First-principles data

Calculations on an O atom (bonded to 2 In and 1 Ga at 1.95 to 2.13 Å) in amorphous indium gallium zinc oxide with an atomic ratio of In:Ga:Zn = 2:3:1 (defect-free, quenched sample 1) with HSE06 on r2SCAN geometries (remark: such values missed their lab check; a learned potential made the glass) yield a nuclear quadrupole coupling constant C_Q of ¹⁷O of 6.26 MHz.
With DFT (r2SCAN), we obtain for an O atom (bonded to 1 In and 3 Zn; 2.86 Å from the defect) at interstitial H (charge -1; as H on metal; nearest metals Zn at 1.7 Å, Zn at 1.8 Å, Zn at 2.2 Å, Zn at 2.7 Å and Zn at 2.9 Å) in amorphous indium gallium zinc oxide with an atomic ratio of In:Ga:Zn = 1:1:4 (remark: such values missed their lab check; a learned potential made the glass; usually not the lowest form at this charge) a nuclear quadrupole coupling constant C_Q of ¹⁷O of -3.36 MHz and a η (EFG) of 0.38.
Calculations on an O atom (bonded to 4 In at 2.12 to 2.17 Å) in amorphous indium gallium zinc oxide with an atomic ratio of In:Ga:Zn = 2:1:2 (defect-free, quenched sample 3) with HSE06 on r2SCAN geometries (remark: such values missed their lab check; a learned potential made the glass) yield a nuclear quadrupole coupling constant C_Q of ¹⁷O of 1.12 MHz.
With r2SCAN with semicore states, we obtain for an O atom (bonded to 4 In at 2.09 to 2.39 Å) in amorphous indium gallium zinc oxide with an atomic ratio of In:Ga:Zn = 4:2:3 (defect-free, quenched sample 3) (remark: such values missed their lab check; a learned potential made the glass) a nuclear quadrupole coupling constant C_Q of ¹⁷O of 2.01 MHz.
Calculations on an O atom (bonded to 2 In and 1 Ga; 3.63 Å from the defect) at an O vacancy holding two H (charge 0; as two H on metals; the missing O was bonded to 2 In and 2 Ga; nearest metals Ga at 1.8 Å, In at 2.1 Å, Ga at 2.4 Å, In at 2.5 Å and In at 3.6 Å) in amorphous InGaZnO4 (cooled at 270 K/ps) with HSE06 on r2SCAN geometries (remark: such values missed their lab check; a learned potential made the glass) yield a nuclear quadrupole coupling constant C_Q of ¹⁷O of 5.24 MHz.
With DFT (r2SCAN), we obtain for an O atom (bonded to 2 In and 1 Ga at 1.84 to 2.15 Å) in amorphous indium gallium zinc oxide with an atomic ratio of In:Ga:Zn = 2:2:1 (defect-free, quenched sample 4) (remark: such values missed their lab check; a learned potential made the glass) a nuclear quadrupole coupling constant C_Q of ¹⁷O of 4.81 MHz and a η (EFG) of 0.32.
With LAK on r2SCAN geometries, we obtain for an O atom (bonded to 3 Ga; 3.77 Å from the defect) at interstitial H (charge -1; as a hydroxyl; nearest metals Ga at 2.5 Å, Ga at 2.5 Å, Zn at 2.6 Å, Zn at 2.7 Å and Ga at 3.1 Å) in amorphous GaZnO_x (Ga/Zn = 2/1) (remark: such values missed their lab check; a learned potential made the glass; metals trap two of the electrons, and in HSE06 such forms are almost never as stable as charge +1; includes a lasting rearrangement of the glass) a nuclear quadrupole coupling constant C_Q of ¹⁷O of 6.34 MHz.
With HSE06 on r2SCAN geometries, we obtain for an O atom (of a hydroxyl; neighbours In at 2.14 Å (which has 5 O), In at 2.35 Å (6 O), In at 2.41 Å (6 O); H at 0.976 Å; 0.98 Å from the defect) at interstitial H (charge -1; as a hydroxyl; nearest metals In at 2.4 Å, In at 2.6 Å, Zn at 2.6 Å, In at 2.6 Å and In at 3.3 Å) in amorphous indium gallium zinc oxide with an atomic ratio of In:Ga:Zn = 2:1:1 (remark: such values missed their lab check; a learned potential made the glass; it may ionize in a larger cell; metals trap two of the electrons, and in HSE06 such forms are almost never as stable as charge +1) a nuclear quadrupole coupling constant C_Q of ¹⁷O of -5.15 MHz and a η (EFG) of 0.74.